First-principles data

We ran LDA on r²SCAN+rVV10 geometries on a wurtzite-phase Al0.67Sc0.33N(0001) layer between two platinum (111) contacts held at the same potential (8 cation planes thick, ordered alloy with zigzag chains of the rarer cation, fcc Pt strained to fit the film, single domain, with 1/3 O added for each outermost cation at its top interface, polarized toward the top interface) (remark: the same calculation in HSE06 missed its lab check; an interface reacted) and found that its electron barrier (interface that the polarization points away from) is 1.32 eV, its electron barrier (interface that the polarization points toward) is 0.67 eV, its hole barrier (interface that the polarization points away from) is 1.20 eV and its hole barrier (interface that the polarization points toward) is 1.85 eV.
We ran HSE06 band edges on the r²SCAN+rVV10 line-up on the short-circuited TiN(111)/Pca2_1-Hf0.5Zr0.5O2(001)/TiN(111) heterostructure with each electrode terminated by its Ti plane (8 cation planes thick, ordered alloy, rock-salt TiN strained to fit the film, abrupt single-domain model, polarization counted from cubic fluorite, with 1/2 O removed and 1/2 N added for each outermost cation at its top interface, polarized toward the top interface) (remark: this method missed its lab check; the film became distorted at an interface) and found that its electron barrier (interface that the polarization points away from) is 1.42 eV, its electron barrier (interface that the polarization points toward) is 0.96 eV, its hole barrier (interface that the polarization points away from) is 4.33 eV and its hole barrier (interface that the polarization points toward) is 4.79 eV.
We ran PBEsol with a finer k-mesh on r²SCAN+rVV10 geometries on a shorted capacitor of polar (Pca21) Hf0.5Zr0.5O2 (001) on Ti-ended TiN(111) and under Ta(110) (8 cation planes thick, ordered alloy, rock-salt TiN and bcc Ta strained to fit the film, abrupt single-domain model, polarization counted from cubic fluorite, polarized toward the top interface) (remark: the same calculation in HSE06 missed its lab check) and found that its electron barrier (interface that the polarization points away from) is 0.81 eV, its electron barrier (interface that the polarization points toward) is 1.47 eV, its hole barrier (interface that the polarization points away from) is 3.25 eV and its hole barrier (interface that the polarization points toward) is 2.59 eV.
We ran spin-polarized r²SCAN+rVV10 on geometries relaxed without spin on a shorted capacitor of polar (Pca21) HfO2 (001) between Ti-ended TiN(111) electrodes (8 cation planes thick, rock-salt TiN strained to fit the film, abrupt single-domain model, polarization counted from cubic fluorite, with 1/2 F added for each outermost cation at its top interface, polarized toward the top interface) (remark: the same calculation in HSE06 missed its lab check) and found that its electron barrier (interface that the polarization points away from) is 1.03 eV, its electron barrier (interface that the polarization points toward) is 0.76 eV, its hole barrier (interface that the polarization points away from) is 3.93 eV and its hole barrier (interface that the polarization points toward) is 4.19 eV.
We ran HSE06 band edges on the r²SCAN+rVV10 line-up on a short-circuited VN(111)/Al0.86B0.14N(0001)/VN(111) capacitor with a wurtzite film and N-terminated electrodes (single-domain film 8 cation planes thick, less abundant cation ordered in zigzag chains, VN in the rock-salt structure strained to match the film) (remark: this method missed its lab check; an electrode reconstructed; an interface reacted; sensitive to spin) and found that its electron barrier (interface that the polarization points away from) is 3.89 eV, its electron barrier (interface that the polarization points toward) is 3.71 eV, its hole barrier (interface that the polarization points away from) is 2.02 eV and its hole barrier (interface that the polarization points toward) is 2.19 eV.
We ran HSE06 band edges on the r²SCAN+rVV10 line-up on a ferroelectric Pca2_1 HfO2(111) film sandwiched between Ru(0001) electrodes under short-circuit conditions (6 cation planes thick, hcp Ru strained to fit the film, abrupt single-domain model, polarization counted from cubic fluorite, with 1/2 F added for each outermost cation at its top interface, polarized toward the top interface) (remark: this method missed its lab check) and found that its electron barrier (interface that the polarization points away from) is 2.61 eV, its electron barrier (interface that the polarization points toward) is 2.68 eV, its hole barrier (interface that the polarization points away from) is 3.57 eV and its hole barrier (interface that the polarization points toward) is 3.50 eV.
When a tetragonal P4mm PbZr0.5Ti0.5O3(001) slab between two TiN(001) contacts held at the same potential (16 cation planes thick, ending in (Zr,Ti)O2 below and PbO above, ordered alloy, rock-salt TiN strained to fit the film, abrupt single-domain model, polarized toward the top interface) is calculated with PBEsol on r²SCAN+rVV10 geometries (remark: the same calculation in HSE06 missed its lab check; the electrode is strained by up to 5.5%; sensitive to spin; a band edge may be pinned at the Fermi level), the electron barrier (interface that the polarization points away from) is 0.25 eV, the electron barrier (interface that the polarization points toward) is 0.26 eV, the hole barrier (interface that the polarization points away from) is 2.14 eV and the hole barrier (interface that the polarization points toward) is 2.14 eV.
We ran HSE06 band edges on the r²SCAN+rVV10 line-up on a ferroelectric Pca2_1 Hf0.5Zr0.5O2(001) film sandwiched between W(110) electrodes under short-circuit conditions (8 cation planes thick, ordered alloy, bcc W strained to fit the film, abrupt single-domain model, polarization counted from cubic fluorite, with Mg in place of all the outermost cations and 1 O removed for each outermost cation at its top interface, polarized toward the top interface) (remark: this method missed its lab check; the film became distorted at an interface) and found that its electron barrier (interface that the polarization points away from) is 2.04 eV, its electron barrier (interface that the polarization points toward) is 2.75 eV, its hole barrier (interface that the polarization points away from) is 3.73 eV and its hole barrier (interface that the polarization points toward) is 3.02 eV.